DFT results

We ran r2SCAN on ZrNb3O (P4/nmm) and found that its bulk modulus is 188 GPa.

We ran r2SCAN on LaSiO (R-3m) and found that its bulk modulus is 98 GPa.

When InB3O6 (R-3) is calculated with r2SCAN, the bulk modulus is 62 GPa.

When CuO (C2/c) is calculated with r2SCAN+U, the bulk modulus is 131 GPa.

When SiS2 (silicon disulfide) (I-42d) is calculated with r2SCAN, the bulk modulus is 5 GPa.

We ran r2SCAN+rVV10 on PtGe2S2 (R-3) and found that its bulk modulus is 85 GPa.

When ZnMo2F8 (P-1) is calculated with r2SCAN+U, the bulk modulus is 33 GPa.

When Nd2PdPtO5 (Pm) is calculated with r2SCAN, the bulk modulus is 156 GPa.

We ran r2SCAN on Zr3AlC3 (P63/mmc) and found that its bulk modulus is 192 GPa.

We ran r2SCAN on LaTiN2 (Pnma) and found that its bulk modulus is 167 GPa.

When MgFe2PdO6 (R3) is calculated with r2SCAN+U, the bulk modulus is 196 GPa.

We ran r2SCAN+rVV10 on TmTh2Pt2AgSn3 (Imm2) and found that its bulk modulus is 106 GPa.

When W2O5 (tungsten pentoxide) (C2/c) is calculated with r2SCAN+U, the bulk modulus is 153 GPa.

When Be6Si5O12 (I-43m) is calculated with r2SCAN, the bulk modulus is 174 GPa.

When CuHgZnGaSeS3 (P1) is calculated with r2SCAN, the bulk modulus is 72 GPa.

When La2MnHfO6 (P21/c) is calculated with r2SCAN+U, the bulk modulus is 152 GPa.

We ran r2SCAN on Os3O8 (Cmmm) and found that its bulk modulus is 249 GPa.

When AlWO4 (C2/m) is calculated with r2SCAN+U, the bulk modulus is 265 GPa.

When Cu3VSeS3 (R3m) is calculated with r2SCAN+rVV10, the bulk modulus is 48 GPa.

We ran r2SCAN on NbGaAl4 (P6322) and found that its bulk modulus is 114 GPa.

When ZrNi4Zn (F-43m) is calculated with r2SCAN, the bulk modulus is 188 GPa.

When Pb3Bi2Te6 (R-3m) is calculated with r2SCAN+rVV10, the bulk modulus is 36 GPa.

When Sc2ZrN3 (Immm) is calculated with r2SCAN+rVV10, the bulk modulus is 235 GPa.

We ran r2SCAN+rVV10 on Cs3Rb5(SH)4I4 (P4) and found that its bulk modulus is 16 GPa.

We ran r2SCAN+rVV10 on MgSb2S4 (R-3m) and found that its bulk modulus is 41 GPa.

We ran r2SCAN on Al3VO7 (R3m) and found that its bulk modulus is 169 GPa.

We ran r2SCAN+U on Cu5V2O8 (P-4) and found that its bulk modulus is 83 GPa.

When Sc3MgAl12 (Im-3m) is calculated with r2SCAN, the bulk modulus is 89 GPa.

When ScGa(BO3)2 (R-3) is calculated with r2SCAN, the bulk modulus is 194 GPa.

When Y3CCl (C2/m) is calculated with r2SCAN, the bulk modulus is 71 GPa.

When ZnCoAl4O8 (F-43m) is calculated with r2SCAN+U, the bulk modulus is 212 GPa.

We ran r2SCAN on Ra7Th(BO3)6 (R-3) and found that its bulk modulus is 43 GPa.